DFT results

DFT (r2SCAN) run on Cu3ZnGa2 in P4/mmm, no. 123, on the lattice of Ir3ZnGa2 (remark: without LO-TO splitting) finished: ω_max(Γ) = 171 1/cm
SevenNet-l3i5 (machine-learned potential) run on Sr3Ti2SnO9 in P-3m1, no. 164 (remark: without LO-TO splitting) finished: ω_max(Γ) = 807 1/cm
DFT (r2SCAN) run on MgIr2Ga in P4/mmm, no. 123, +1.5% biaxial strain in the (100) plane, other dimensions held (remark: without LO-TO splitting) finished: ω_max(Γ) = 345 1/cm
HSE12s run on TaRu2In in Fm-3m, no. 225 (remark: without LO-TO splitting) finished: ω_max(Γ) = 246 1/cm
SOGGA run on Sr2H3Br in P-3m1, no. 164, on the lattice of Ba2H3Br (remark: without LO-TO splitting) finished: ω_max(Γ) = 822 1/cm
DFT (LDA) run on CaO2 in Cmcm, no. 63 (remark: doubtful: it relaxed to a cell whose proportions differ from the given one's by over 8%; without LO-TO splitting) finished: ω_max(Γ) = 894 1/cm
rVV10 run on ZrTaSnS6 in P3m1, no. 156, on the lattice of ZrTaSnSe6 (remark: without LO-TO splitting) finished: ω_max(Γ) = 321 1/cm
r²SCAN+D3(BJ) run on TaWSe3S in Pm, no. 6, -1.5% biaxial strain in the (001) plane (remark: without LO-TO splitting) finished: ω_max(Γ) = 374 1/cm
hybrid DFT (HSE06) run on MoRh2Zn in P4/mmm, no. 123 (remark: without LO-TO splitting) finished: ω_max(Γ) = 250 1/cm
hybrid DFT (HSE06) run on NbRuPt2 in P4/mmm (remark: without LO-TO splitting) finished: ω_max(Γ) = 215 1/cm
MACE-MPA-0 (machine-learned potential) run on GeSi10C in P3m1, no. 156 (remark: without LO-TO splitting) finished: ω_max(Γ) = 637 1/cm
hybrid DFT (HSE06) run on ordered In0.25Al0.75Sb0.5P0.5 in P3m1, no. 156, +1.5% uniaxial strain along [1-100] (remark: without LO-TO splitting) finished: ω_max(Γ) = 440 1/cm
DFT (PBEsol) run on Cs2MoO2S2 in C2/c, no. 15, -2.4% biaxial strain in the (001) plane (remark: without LO-TO splitting) finished: ω_max(Γ) = 872 1/cm
DFT (PBEsol) run on Nb2Ru3Co in R-3m (remark: without LO-TO splitting) finished: ω_max(Γ) = 326 1/cm
DFT (PBEsol) run on TaAu3Zn2 in P4/mmm, no. 123 (remark: without LO-TO splitting) finished: ω_max(Γ) = 169 1/cm
PET-OMAD-S (machine-learned potential) run on CaRuZn in Imma, no. 74 (remark: without LO-TO splitting) finished: ω_max(Γ) = 243 1/cm